Simulation summary

Within optB88-vdW//rev-vdW-DF2, the reaction Ni(Me-amd)2* → Ni(Me-amd)* + Me-amd* on Al-terminated Ni2Al3(10-11) (Me-amd: N,N'-dimethylacetamidinate) (remark: the same calculation in rev-vdW-DF2 missed its lab check; no saddle, as the path falls straight to the products) is found to have an energy of the proposed path's top above the adsorbed reactant of 0.08 eV and an energy of the proposed path's top relative to the gas-phase reactant of -5.47 eV.
Within r2SCAN+rVV10//rev-vdW-DF2, the reaction AlI4* → AlI3* + I* on Al-terminated D023-ZrAl3(110) (remark: the same calculation in rev-vdW-DF2 missed its lab check; no saddle, as the path falls straight to the products) is found to have an energy of the proposed path's top above the adsorbed reactant of 0.19 eV.
Within optB88-vdW//rev-vdW-DF2, the reaction RuO4* → RuO3* + O* on Ru/Si-terminated CsCl-type RuSi(110) precovered with 14.4 Si per nm² (0.97 nm² cell) (remark: the same calculation in rev-vdW-DF2 missed its lab check on clean surfaces' barriers; the surface itself rearranges; the layer rearranges into a higher form than its reference, and a lower one may exist; it may split as it lands; the barrier may be far too high, as the top wasn't joined to the reactant; no saddle, as the path falls straight to the products; further bonds break past the saddle) is found to have an energy of the proposed path's top above the adsorbed reactant of 0.64 eV.
Within r2SCAN+rVV10//rev-vdW-DF2, the dissociation of adsorbed Ni(CO)4 into adsorbed Ni(CO)3 and CO on Si-terminated NiSi2(111) with 7.8 preadsorbed Cl atoms per nm² (A = 1.15 nm²) (remark: the same calculation in rev-vdW-DF2 missed its lab check on clean surfaces' barriers; no saddle was found on the path) is found to have an energy of the proposed path's top above the adsorbed reactant of 1.48 eV, an energy of the proposed path's top relative to the gas-phase reactant of 1.13 eV and an energy of the proposed path's top less that on the clean surface, both relative to the gas of 1.14 eV.
Within r2SCAN+rVV10//rev-vdW-DF2, the reaction Ir(EtCp)(chd)* → Ir(EtCp)* + chd* on Ir(211) (chd: 1,3-cyclohexadiene) (remark: the same calculation in rev-vdW-DF2 missed its lab check; an adsorbate's ring lies on the surface, and has nearly left its metal; no saddle was found on the path) is found to have an energy of the proposed path's top above the adsorbed reactant of 0.81 eV.
Within optB88-vdW//rev-vdW-DF2, the decomposition of O3* into O2* and O* over Rh(211) with MeCp preadsorbed at 1.7 × 10¹⁴ cm⁻² (A = 1.78 nm²) (remark: the same calculation in rev-vdW-DF2 missed its lab check on clean surfaces' barriers; an adsorbed state may be short-lived; it may split as it lands; the layer has a lower arrangement that the search missed; no saddle was found on the path) is found to have an energy of the proposed path's top above the adsorbed reactant of 0.07 eV.
TiBr4* dissociation to TiBr3* and Br* on N(CH3)2-precovered (3.7 nm⁻²), Si-terminated C54-TiSi2(111) (A = 1.36 nm²) was studied in rev-vdW-DF2 (remark: this method missed its lab check on clean surfaces' barriers; an adsorbed state may be short-lived; the surface itself rearranges; the layer rearranges into a higher form than its reference, and a lower one may exist; the barrier may be far too high, as the top wasn't joined to the reactant; no saddle, as the path falls straight to the products), where its energy of the proposed path's top above the adsorbed reactant equals 1.24 eV.